* SrTlSeI in R3m: r2SCAN+rVV10 effective mass of holes in the a–b plane 1.1 m0, mh* (∥ c) 0.42 m0
* silver aluminum ditelluride in I-42d: r2SCAN+rVV10 effective mass of holes in the a–b plane 0.70 m0, mh* (∥ c) 0.42 m0
* Sr2RhO5 in Pnma: r²SCAN mh* (∥ c) 8.0 m0, mh* (∥ b) 16 m0, mh* along a 21 m0
* PtInF6 in P-1: r²SCAN effective hole mass 19° away from the [1−1−1] direction 16 m0, effective hole mass 12° away from the [1−11] direction 29 m0
* MnTl2Cl3F in Immm: r2SCAN+U+rVV10 mh* (∥ b) 3.1 m0, mh* along a 3.6 m0, mh* (∥ c) 6.3 m0
* CuIrLi2H6 in P-3m1: r²SCAN effective mass of holes in the a–b plane 1.5 m0, mh* (∥ c) 0.73 m0
* gadolinium orthogallate in R-3c: r²SCAN effective mass of holes in the a–b plane 2.5 m0, mh* (∥ c) 1.4 m0
* MgLaGeF in P4/nmm: r²SCAN effective mass of holes in the a–b plane 0.28 m0, mh* (∥ c) 7.0 m0
* OsAg3Na2O6 in C2/m: r²SCAN hole effective mass at 3° from the c axis 0.33 m0, effective mass of holes at 3° to the bc-plane normal 5.2 m0, mh* (∥ b) 17 m0
* RaSe3 in P-421m: r2SCAN+rVV10 effective mass of holes in the a–b plane 1.9 m0, mh* (∥ c) 2.0 m0
* Re2TlRbO8 in P-3m1: r2SCAN+rVV10 effective mass of holes in the a–b plane 2.4 m0
* Ag2RbF4 in C2/c: r²SCAN mh* (∥ b) 12 m0, effective mass of holes at 11° to the bc-plane normal 18 m0, hole effective mass at 11° from the c axis 32 m0